Computed values

PBEsol predicts that a sheet of In4Te2SeS has an ionization energy of 5.66 eV.